Calculated properties

DFT-r2SCAN gives MgCo4Sn6 (I-42m, No. 121) a real dielectric function ε1(633 nm) of 15 and a dielectric loss factor ε″ at 633 nm wavelength of 19.
DFT-r2SCAN gives LaIrPtSn2 (P4/nmm, No. 129) a real dielectric function ε1(633 nm) of -3.5 and a dielectric loss factor ε″ at 633 nm wavelength of 12.
DFT-r2SCAN gives Cu5As (Cmme, No. 67) a real dielectric function ε1(633 nm) of -14 and a dielectric loss factor ε″ at 633 nm wavelength of 20.
DFT-r2SCAN predicts that MgPd3Sn3 (R-3, No. 148) has a real dielectric function ε1(633 nm) of 3.6 and a dielectric loss factor ε″ at 633 nm wavelength of 21.
DFT-r2SCAN predicts that CaPtGe (Imm2, No. 44) has a real dielectric function ε1(633 nm) of -4.4 and a dielectric loss factor ε″ at 633 nm wavelength of 19.
DFT-r2SCAN predicts that Ta6NiSn2 (P-62m, No. 189) has a real dielectric function ε1(633 nm) of 2.8 and a dielectric loss factor ε″ at 633 nm wavelength of 23.
DFT-r2SCAN predicts that Ba3InTe2O9 (P-3m1) has a real dielectric function ε1(633 nm) of 4.5 and a dielectric loss factor ε″ at 633 nm wavelength of 3.2.
DFT-r2SCAN gives SrAl2Ge2 (I4/mmm) a real dielectric function ε1(633 nm) of 22 and a dielectric loss factor ε″ at 633 nm wavelength of 12.
DFT-r2SCAN gives VPdPt2 (I4/mmm) a real dielectric function ε1(633 nm) of -1.4 and a dielectric loss factor ε″ at 633 nm wavelength of 33.
DFT-r2SCAN predicts that LaAg2Al4Si (P4/nmm, No. 129) has a real dielectric function ε1(633 nm) of 3.6 and a dielectric loss factor ε″ at 633 nm wavelength of 21.
DFT-r2SCAN predicts that YMg14Ga (P-6m2, No. 187) has a real dielectric function ε1(633 nm) of -26 and a dielectric loss factor ε″ at 633 nm wavelength of 15.
DFT-r2SCAN predicts that Fe2AuAl3 (P4/mmm, No. 123) has a real dielectric function ε1(633 nm) of -3.7 and a dielectric loss factor ε″ at 633 nm wavelength of 21.
DFT-r2SCAN gives HfNiCuAl (P-6m2, No. 187) a real dielectric function ε1(633 nm) of 8.3 and a dielectric loss factor ε″ at 633 nm wavelength of 16.
DFT-r2SCAN gives La3In4 (Cmcm, No. 63) a real dielectric function ε1(633 nm) of -0.77 and a dielectric loss factor ε″ at 633 nm wavelength of 21.
DFT-r2SCAN predicts that Ti4CrRh3 (P4/mmm, No. 123) has a real dielectric function ε1(633 nm) of 3.7 and a dielectric loss factor ε″ at 633 nm wavelength of 19.
DFT-r2SCAN predicts that Ag6ZnAl5 (C2/m, No. 12) has a real dielectric function ε1(633 nm) of -12 and a dielectric loss factor ε″ at 633 nm wavelength of 33.
DFT-r2SCAN predicts that Ba2Cu3ZnGe4 (P-4m2, No. 115) has a real dielectric function ε1(633 nm) of -2.9 and a dielectric loss factor ε″ at 633 nm wavelength of 9.1.
DFT-r2SCAN predicts that ScHfAu4 (P4/mmm, No. 123) has a real dielectric function ε1(633 nm) of 13 and a dielectric loss factor ε″ at 633 nm wavelength of 18.
DFT-r2SCAN predicts that Zr4GaC2As (P-6m2, No. 187) has a real dielectric function ε1(633 nm) of 5.8 and a dielectric loss factor ε″ at 633 nm wavelength of 15.
DFT-r2SCAN predicts that Zr3Ni2PdAl3 (P-62m, No. 189) has a real dielectric function ε1(633 nm) of 2.0 and a dielectric loss factor ε″ at 633 nm wavelength of 31.
DFT-r2SCAN gives CaHf4Pd5 (P4/mmm, No. 123) a real dielectric function ε1(633 nm) of -6.1 and a dielectric loss factor ε″ at 633 nm wavelength of 7.8.
DFT-r2SCAN predicts that Ca3In2Si4 (C2/m, No. 12) has a real dielectric function ε1(633 nm) of 10 and a dielectric loss factor ε″ at 633 nm wavelength of 25.
DFT-r2SCAN gives U2Os2Zn (Immm, No. 71) a real dielectric function ε1(633 nm) of 6.9 and a dielectric loss factor ε″ at 633 nm wavelength of 28.
DFT-r2SCAN gives Nb2WB2 (P4/mbm, No. 127) a real dielectric function ε1(633 nm) of 4.0 and a dielectric loss factor ε″ at 633 nm wavelength of 24.
DFT-r2SCAN predicts that La2RuSi3 (Fmmm, No. 69) has a real dielectric function ε1(633 nm) of 4.6 and a dielectric loss factor ε″ at 633 nm wavelength of 16.
DFT-r2SCAN gives TiNb4Mn5 (P4/mmm, No. 123) a real dielectric function ε1(633 nm) of 19 and a dielectric loss factor ε″ at 633 nm wavelength of 45.
DFT-r2SCAN predicts that SrRh3 (R-3m, No. 166) has a real dielectric function ε1(633 nm) of -13 and a dielectric loss factor ε″ at 633 nm wavelength of 26.
r2SCAN+rVV10 predicts that Rb6HgO2 (P-31m, No. 162) has a real dielectric function ε1(633 nm) of 0.78 and a dielectric loss factor ε″ at 633 nm wavelength of 2.2.
DFT-r2SCAN predicts that ScAuSi (P-62m, No. 189) has a real dielectric function ε1(633 nm) of 8.7 and a dielectric loss factor ε″ at 633 nm wavelength of 19.
DFT-r2SCAN gives Y12Cu6Ga (Im-3, No. 204) a real dielectric function ε1(633 nm) of -2.1 and a dielectric loss factor ε″ at 633 nm wavelength of 15.
DFT-r2SCAN predicts that Mg3Ag3Sn (P6_3/m, No. 176) has a real dielectric function ε1(633 nm) of -21 and a dielectric loss factor ε″ at 633 nm wavelength of 26.
r2SCAN+rVV10 gives Y4PtPTe2 (P2/m) a real dielectric function ε1(633 nm) of 6.2 and a dielectric loss factor ε″ at 633 nm wavelength of 3.1.